DFT results

HSE06 predicts that ZrSn2N4 (space group R3m) has a calculated band gap of 2.0 eV.